formula & system & method & remark & in-plane surface stress τ in the direction of the 5.81 Å cell vector (positive in tension) [N/m] & in-plane surface stress normal to the 5.81 Å lattice vector (positive = tensile) [N/m] & magnitude of the surface shear stress along the 5.81 Å cell edge [N/m] \\
\hline
a free-standing (010) film of 10 cation layers cut from β (C2/m) Ga2O3 & indexed on a 12.2 × 3.0 × 5.8 Å cell, bare & r2SCAN+rVV10 & not checked against measurements & -0.29 & 2.48 & 0.51 \\
freestanding (001)-oriented film of θ-phase Al$_2$O$_3$ (C2/m, 6 cation layers thick) & Miller indices referred to a 11.8 × 2.9 × 5.6 Å cell, 2×1 surface cell, 2 HCl adsorbed per 34 Å² cell on each surface & r2SCAN+rVV10 & not checked against measurements & -5.44 & -1.04 & 0.01 \\